HSE06 on r2SCAN geometries gives the recoil ejection of HfS4 from the surface of rearranged form of bare monoclinic HfO2(001), then modified (O replaced by S: 8.5 per nm²) (kick along the outward normal to the group HfS4 as a whole with ligands that it shared with its neighbours, which has 2 Hf-O and 7 S-Hf bonds to the surface and whose Hf lies 1.38 Å below the highest atom, 1.06 nm² cell at 0 K) (remark: not checked against measurements) a single-point removal energy of neutral HfS4 with no geometry optimization of 20.37 eV. PBEsol on r2SCAN geometries predicts that the recoil ejection of F from the surface of F-modified monolayer MoS2 (2.9 F/nm²) (F recoil perpendicular to and away from the surface, outermost site, 1 F–Mo surface bond, cell area 1.40 nm², 0 K) (remark: not checked against measurements) has a frozen-geometry removal energy E_rem of neutral F of 5.43 eV. r2SCAN gives the recoil ejection of I from the surface of Si(100)-(2×1), with one H on each dimer atom, then modified (H replaced by I: 6.8 per nm²) (kick along the outward normal to the I atom, which has 1 I-Si bond to the surface and is outermost, 1.18 nm² cell at 0 K) (remark: this method missed its lab check on differences between elements' cohesive energies) a frozen-geometry removal energy E_rem of neutral I of 2.74 eV. RPBE on r2SCAN geometries gives the recoil ejection of O from the surface of Ru(0001), with a quarter layer of O in hcp hollows (2×2) (θ = 25° from the outward normal, φ random over open azimuths, highest atom O with 3 O-Ru surface bonds, 1.01 nm² cell, T = 0 K) (remark: the same calculation in r2SCAN missed its lab check on differences between elements' cohesive energies) a frozen-geometry removal energy E_rem of neutral O of 5.53 eV. r2SCAN+rVV10 on r2SCAN geometries predicts that the recoil ejection of TiH from the surface of initially clean TiN(100) surface with H added to a coverage of 5.6 × 10¹⁴ cm⁻² (outward kick normal to the surface on all of TiH including shared ligands, 4 Ti-N and 3 H-Ti bonds to the surface, Ti 2.37 Å below the highest atom, A = 0.71 nm², T = 0 K) (remark: not checked against measurements) has a single-point removal energy of neutral TiH with no geometry optimization of 9.13 eV. PBEsol on r2SCAN geometries gives the recoil ejection of F from the surface of F/Al(110) at a coverage of 17.8 atoms/nm² (PKA: outermost F with 2 F–Al bonds to the surface, direction: outward normal, cell: 0.90 nm², temperature: 0 K) (remark: the same calculation in r2SCAN missed its lab check on differences between elements' cohesive energies) a frozen-geometry removal energy E_rem of neutral F of 8.08 eV. r2SCAN gives the recoil ejection of Cl from the surface of initially bare amorphous InGaZnO4, then modified (added HCl: 0.9 per nm²) (kick along the outward normal to the Cl atom, which has 2 Cl-Zn bonds to the surface and is outermost, 1.16 nm² cell at 0 K) (remark: not checked against measurements; not converged with the k-mesh; a learned potential made the glass) a frozen-geometry removal energy E_rem of neutral Cl of 4.67 eV. r2SCAN gives the recoil ejection of Mo from the surface of F/Mo(100) at a coverage of 2.5 atoms/nm² (outward normal recoil of Mo (9 Mo-Mo, 1 Mo-F surface bonds, depth 1.70 Å below the top atom), cell area 0.79 nm², 0 K) (remark: this method missed its lab check on differences between elements' cohesive energies) a frozen-geometry removal energy E_rem of neutral Mo of 7.15 eV.